First-principles data

Calculations on Y2Se3 in Fddd with a calculation of effective masses (r²SCAN on HSE06's structure, without spin-orbit coupling) yield a minimum directional electron effective mass of 0.35 m₀, an effective electron mass m_n* in the direction of largest mass of 0.55 m₀, an electron DOS mass of 0.92 m₀, an energy of the next band above the CBM at the same k-point, relative to the CBM of 0.00 eV, a minimum energy separation to the next conduction band for states near the CBM of 0.00 eV and an energy separation between the CBM and the opposite-spin conduction band edge of 0.00 eV.

Calculations on tetragonal Ag8Cd16Al7SbS32 in I-42m with DFT-r2SCAN yield a minimum directional electron effective mass of 0.27 m₀, an effective electron mass m_n* in the direction of largest mass of 0.27 m₀, an energy of the next band above the CBM at the same k-point, relative to the CBM of 0.88 eV, a minimum energy separation to the next conduction band for states near the CBM of 0.80 eV, an energy separation between the CBM and the opposite-spin conduction band edge of 0.00 eV and a smallest principal effective mass of holes of 3.64 m₀.

Calculations on tetragonal Al4C2SeS in I-4 with DFT-r2SCAN yield a minimum directional electron effective mass of 0.28 m₀, an effective electron mass m_n* in the direction of largest mass of 0.51 m₀, an energy of the next band above the CBM at the same k-point, relative to the CBM of 1.81 eV, a minimum energy separation to the next conduction band for states near the CBM of 1.75 eV, an energy separation between the CBM and the opposite-spin conduction band edge of 0.00 eV and a smallest principal effective mass of holes of 0.74 m₀.

Calculations on rhombohedral HgZn4S5 in R3m with r²SCAN+rVV10 yield a minimum directional electron effective mass of 0.19 m₀, an effective electron mass m_n* in the direction of largest mass of 0.20 m₀, an energy of the next band above the CBM at the same k-point, relative to the CBM of 1.56 eV, a minimum energy separation to the next conduction band for states near the CBM of 1.29 eV, an energy separation between the CBM and the opposite-spin conduction band edge of 0.00 eV and a smallest principal effective mass of holes of 0.88 m₀.

With a calculation of effective masses (r²SCAN on HSE06's structure, without spin-orbit coupling), we obtain for orthorhombic CuCdAlTe3 in C222_1 a minimum directional electron effective mass of 0.13 m₀, an effective electron mass m_n* in the direction of largest mass of 0.14 m₀, an electron DOS mass of 0.13 m₀, an energy of the next band above the CBM at the same k-point, relative to the CBM of 0.67 eV, a minimum energy separation to the next conduction band for states near the CBM of 0.58 eV and an energy separation between the CBM and the opposite-spin conduction band edge of 0.00 eV.

Calculations on tetragonal AgCuAl2Te4 in I-4 with DFT-r2SCAN yield a minimum directional electron effective mass of 0.16 m₀, an effective electron mass m_n* in the direction of largest mass of 0.16 m₀, an energy of the next band above the CBM at the same k-point, relative to the CBM of 0.50 eV, a minimum energy separation to the next conduction band for states near the CBM of 0.43 eV, an energy separation between the CBM and the opposite-spin conduction band edge of 0.00 eV and a smallest principal effective mass of holes of 0.57 m₀.

Calculations on triclinic HfTiO4 in P-1 with DFT-r2SCAN yield a minimum directional electron effective mass of 4.86 m₀, an effective electron mass m_n* in the direction of largest mass of 11.37 m₀, an electron DOS mass of 9.93 m₀, an energy of the next band above the CBM at the same k-point, relative to the CBM of 0.46 eV, a minimum energy separation to the next conduction band for states near the CBM of 0.01 eV and an energy separation between the CBM and the opposite-spin conduction band edge of 0.00 eV.

Calculations on tetragonal Ga2GeTe in I-42d with DFT-r2SCAN yield a minimum directional electron effective mass of 0.05 m₀, an effective electron mass m_n* in the direction of largest mass of 0.06 m₀, an energy of the next band above the CBM at the same k-point, relative to the CBM of 0.65 eV, a minimum energy separation to the next conduction band for states near the CBM of 0.56 eV, an energy separation between the CBM and the opposite-spin conduction band edge of 0.00 eV and a smallest principal effective mass of holes of 0.30 m₀.

Calculations on orthorhombic perovskite CaTiO3 with a calculation of effective masses (r²SCAN on HSE06's structure, without spin-orbit coupling) yield a minimum directional electron effective mass of 0.71 m₀, an effective electron mass m_n* in the direction of largest mass of 1.05 m₀, an electron DOS mass of 1.78 m₀, an energy of the next band above the CBM at the same k-point, relative to the CBM of 0.01 eV, a minimum energy separation to the next conduction band for states near the CBM of 0.00 eV and an energy separation between the CBM and the opposite-spin conduction band edge of 0.00 eV.

Calculations on orthorhombic Ag5SiO4 in Pnnm with DFT-r2SCAN yield a minimum directional electron effective mass of 0.58 m₀, an effective electron mass m_n* in the direction of largest mass of 0.74 m₀, an energy of the next band above the CBM at the same k-point, relative to the CBM of 0.00 eV, a minimum energy separation to the next conduction band for states near the CBM of 0.00 eV, an energy separation between the CBM and the opposite-spin conduction band edge of 0.00 eV and a smallest principal effective mass of holes of 1.47 m₀.

With DFT-r2SCAN, we obtain for monoclinic Be16Si16BiAs31 in C2 a minimum directional electron effective mass of 0.35 m₀, an effective electron mass m_n* in the direction of largest mass of 0.57 m₀, an energy of the next band above the CBM at the same k-point, relative to the CBM of 0.07 eV, a minimum energy separation to the next conduction band for states near the CBM of 0.04 eV, an energy separation between the CBM and the opposite-spin conduction band edge of 0.00 eV and a smallest principal effective mass of holes of 0.25 m₀.

With DFT-r2SCAN, we obtain for monoclinic CaGa4O7 in C2/c a minimum directional electron effective mass of 0.37 m₀, an effective electron mass m_n* in the direction of largest mass of 0.39 m₀, an energy of the next band above the CBM at the same k-point, relative to the CBM of 2.95 eV, a minimum energy separation to the next conduction band for states near the CBM of 2.73 eV, an energy separation between the CBM and the opposite-spin conduction band edge of 0.00 eV and a smallest principal effective mass of holes of 1.00 m₀.

With a calculation of effective masses (r²SCAN on HSE06's structure, without spin-orbit coupling), we obtain for orthorhombic IrSbS in Pca2_1 a minimum directional electron effective mass of 0.64 m₀, an effective electron mass m_n* in the direction of largest mass of 0.74 m₀, an electron DOS mass of 0.66 m₀, an energy of the next band above the CBM at the same k-point, relative to the CBM of 0.64 eV, a minimum energy separation to the next conduction band for states near the CBM of 0.54 eV and an energy separation between the CBM and the opposite-spin conduction band edge of 0.00 eV.

Calculations on rhombohedral MgTiN2 in R-3m with r²SCAN+rVV10 yield a minimum directional electron effective mass of 0.44 m₀, an effective electron mass m_n* in the direction of largest mass of 0.57 m₀, an energy of the next band above the CBM at the same k-point, relative to the CBM of 2.50 eV, a minimum energy separation to the next conduction band for states near the CBM of 2.37 eV, an energy separation between the CBM and the opposite-spin conduction band edge of 0.00 eV and a smallest principal effective mass of holes of 0.35 m₀.

Calculations on tetragonal MgBeTe2 in I-42d with DFT-r2SCAN yield a minimum directional electron effective mass of 0.34 m₀, an effective electron mass m_n* in the direction of largest mass of 0.56 m₀, an energy of the next band above the CBM at the same k-point, relative to the CBM of 0.78 eV, a minimum energy separation to the next conduction band for states near the CBM of 0.74 eV, an energy separation between the CBM and the opposite-spin conduction band edge of 0.00 eV and a smallest principal effective mass of holes of 0.63 m₀.